Calculated properties

r2SCAN on HSE06 geometries gives Ag on Al's site in wurtzite AlN in P63mc (charge -1, spin 1/2, about C3v symmetry, nucleus: N with 4 Al at 1.91 Å, 5.19 Å from the atom with the most spin) (remark: in a test radical the isotropic part was over 25% off the all-electron value) an isotropic ¹⁴N hyperfine coupling a of 7.54 MHz and an axial ¹⁴N hyperfine coupling b (A∥ = a + 2b) of 1.54 MHz.
HSE06 ΔSCF on r2SCAN+rVV10 geometries predicts that a C atom (in C5H5; bonded to H and 2 C; one of 3 alike) of reacted MgCp2 (turned into C10H10ClMg (with Cl from the slab, on Cl and Si)) on Si0.5Ge0.5(100)-(2×1) slab whose dimer atoms each carry one Cl (adsorbed at an areal density of 0.82/nm²) (remark: not checked against measurements; one random arrangement of the alloy; other products may be lower; less sure, as electrons probably drifted into a level that the hole pulls down) has a core-level C 1s binding-energy shift (relative to C bonded to H, 2 C and Mg in gaseous MgCp2) of -0.19 eV.
rev-vdW-DF2 predicts that the elementary step CH3CH2C* → CH3CHC* + H* on the Si-terminated (210) surface of HfSi (cell with b < c < a) has a C-H distance in the transition state (breaking bond) of 1.66 Å, a magnitude of the transition state's imaginary frequency (rigid slab) of 945 cm-1, a net Bader charge on the adsorbate in the transition state of -1.66 e and a zero-point correction to the forward barrier of -0.15 eV.
r2SCAN predicts that an NbOI2-type monolayer of TiOF2 (in a form with no polar shift, on the polar form's lattice) (remark: not checked against measurements; the polar form is unstable) has an energy relative to the polar form of 234.02 meV per 8-atom cell.
r2SCAN+rVV10 on rev-vdW-DF2 geometries predicts that an ordered monolayer of the amine C4H11N (R-NH2 → RNH2*, R = butyl) on bare Cu(110) (remark: not checked against measurements; a thicker slab binds a little more weakly; a small difference, which magnifies errors) has a reaction energy per added molecule (on going from 3.72 to 4.46 per nm², negative if favourable) of -0.7 eV and a reaction energy per added molecule (on going from 4.46 to 5.58 per nm², negative if favourable) of -0.8 eV.
HSE06 predicts that a F interstitial defect complexed with a Sc dopant on a Si site in 4H-SiC in P63mc (4H polytype, charge -1, spin 1/2, on the quasi-cubic site of Si, about C1 symmetry, nucleus: C with 4 Si at 1.87 to 1.90 Å, 2.69 Å from the atom with the most spin) (remark: this charge is never the stable one) has a principal ¹³C hyperfine value (smallest in size) of 24.0 MHz, a principal ¹³C hyperfine value (middle in size) of 24.2 MHz, a principal ¹³C hyperfine value (largest in size) of 51.7 MHz and a core-polarization part of the isotropic ¹³C hyperfine coupling of -9.64 MHz.
HSE06 on r2SCAN+rVV10 geometries predicts that B1-structure Al0.75Sc0.25N with 2.08% compensating cation vacancies and 2.08% compensating N vacancies (zero pressure, one Al35Sc12N47 SQS) (remark: this method missed its lab check) has a calculated band gap (counting any defect levels) of 2.30 eV.
rev-vdW-DF2 predicts that the band of the antisymmetric Al-O stretch of O bonded to three Al and Hf (mixed with the symmetric Hf-O stretch of O bonded to three Al and Hf; Al-O stretch of O bonded to three Al and Hf; one mode per cell) at the reacting site after the step HfCl4 → HfCl3* + Cl* on adsorbate-free (0001) surface of the α polymorph of Al2O3 (cell area 1.4 nm²) (remark: other bonds also changed, which the equation doesn't show; the product may have lower forms) has a mean length of the stretching bonds of 1.815 Å.
LAK with a full core hole on r2SCAN geometries predicts that an O atom (neighbours Ga at 1.85 Å (which has 4 O), Zn at 2.01 Å (4 O), In at 2.13 Å (6 O), Zn at 2.28 Å (4 O)) in a-InGaZnO (In:Ga:Zn = 1:4:1) (defect-free quenched configuration #1, spectral broadening 1 eV, measured ZnO peak used as the energy calibration standard) (remark: such values missed their lab check; a learned potential made the glass) has an onset of the O K-edge absorption (where the cross-section reaches 0.25 Mb) of 532.22 eV, a centroid of the O K-edge absorption (over 528 to 548 eV) of 538.63 eV, a peak energy of the O K-edge absorption (1st of 2 peaks) of 533.7 eV and a peak energy of the O K-edge absorption (2nd of 2 peaks) of 540.8 eV.
a mean-field microkinetic model on rev-vdW-DF2 (worse than guessing on published processes) gives the thermal Ni(dmap)2/SiH4 ALD process for Ni on Ni(111) (doses: 10 Pa for 2 s then 100 Pa for 10 s, with 5 s purges, dmap: 1-dimethylamino-2-propoxide) (remark: this model missed its lab check; may miss an oxide, with no Hubbard U; the model has no sink for the precursor's carbon, so any that stays limits growth; no growth of Ni, with solid SiO2 favoured; that may be false, as this functional puts deposition too far uphill) a net Ni growth per cycle (100 °C) of 0.00 atoms/nm².
RPBE-D3//r2SCAN+rVV10 gives Sn(NMe2)4 adsorbed on fluorinated anatase TiO2(101), with 5.2 terminal F and 5.2 bridging F per nm² (molecular adsorption, coverage 0.86 nm⁻²) (remark: not checked against measurements; the gap nearly closes, so it's sensitive to the cell and method; at best metastable, as a reacted form is lower in r2SCAN+rVV10) an adsorption energy (negative if bound) of -1.26 eV.
HSE06-D3(BJ)//r2SCAN+rVV10 predicts that the etch step (*Si)2(*SiH)SiH + F2(g) → (*Si)(*SiH)SiHF + *SiF (F2 breaking the Si-Si back bond; biaxially strained by -2%) on Si(100)-(2×1), with one H on each dimer atom (1.14 nm² cell) (remark: not checked against measurements) has a reaction energy (from the separated reactants to the product) of -6.54 eV.